With LDA, we obtain for the strontium lead zirconium oxide Sr2PbZrO6 [No. 225] a m_e* of 0.38 m0. Calculations on titanium orthosilicate (TiSiO4) [No. 216] with PW91 yield a m_e* of 3.65 m0. Calculations on the strontium titanium tin oxide Sr2TiSnO6 [No. 123] (pressure: 4 GPa) with PBEsol (remark: doubtful) yield a m_e* of 0.62 m0. With PBE, we obtain for the zinc gallium aluminum oxide Zn2Ga3AlO8 [No. 166] (ε_biax = +1.5% in the (0001) plane) a m_e* of 0.26 m0. With LDA, we obtain for the lead tin titanium oxide Pb2SnTiO6 [No. 123] (remark: doubtful) a m_e* of 0.68 m0. With LDA, we obtain for B12PbSn [No. 123] (remark: doubtful) a m_e* of 0.26 m0. Calculations on the barium zirconium titanium oxide Ba2ZrTiO6 [No. 225] with PBE yield a m_e* of 0.61 m0. With PBEsol, we obtain for InAl3O6 [Cm] a m_e* of 0.34 m0. Calculations on the barium strontium hafnium oxide BaSrHf2O6 [No. 225] with PBEsol yield a m_e* of 0.46 m0. With PBEsol, we obtain for Mg2PCl [R3m] (remark: doubtful: the gap is so narrow that the bands may be inverted) a m_e* of 0.16 m0. With PBE, we obtain for TiSi3C4 [No. 156] a m_e* of 0.44 m0. With GLLB-SC, we obtain for Zn4SSe2Te [P3m1] (+2.4% biaxial strain in the (0001) plane, other dimensions held) a m_e* of 0.13 m0. With PBEsol, we obtain for In2GaAl3P6 [P-4m2] (-3% biaxial strain in the (110) plane, other dimensions held) (remark: doubtful) a m_e* of 0.33 m0. Calculations on a free-standing 2D crystal of InGaSSe (-1% uniaxial strain along the shortest lattice vector) with PBE yield a m_e* of 0.20 m0. With PBEsol, we obtain for IGZO (InGaZnO4) [No. 160] (+3% [0001] uniaxial strain) a m_e* of 0.18 m0. Experimentally, unstrained InGaZnO4 (amorphous) has an electron mass of 0.34 m_e. With LDA, we obtain for Hf2PtS2Se4 [No. 156] (remark: doubtful: the gap is so narrow that the bands may be inverted) a m_e* of 0.45 m0. Calculations on the scandium indium aluminum oxide Sc2InAlO6 [No. 146] with PBE yield a m_e* of 0.47 m0. Calculations on wurtzite AlN [P63mc] (+2.4% shear strain between [0001] and [11-20]) with GLLB-SC yield a m_e* of 0.32 m0. With PBE, we obtain for HfGeSi2O8 [No. 143] a m_e* of 0.67 m0. Calculations on GeSi7 [R3m] (-1.5% biaxial strain in the (0001) plane) with GFN1-xTB (tight binding) yield a m_e* of 0.33 m0. Calculations on the scandium gallium aluminum oxide ScGa2AlO6 [No. 187] with PBE yield a m_e* of 0.28 m0. With PBEsol, we obtain for 3C-SiC [F-43m] (+2.4% uniaxial strain along [001]) a m_e* of 0.29 m0. Measurements on unstrained SiC (zincblende, F-43m) find an electron mass of 0.31 m_e. With PBEsol, we obtain for HfSiC2 [No. 160] (remark: doubtful) a m_e* of 0.44 m0. With PBE, we obtain for Pb4SSe2Te [No. 160] (remark: doubtful) a m_e* of 0.14 m0.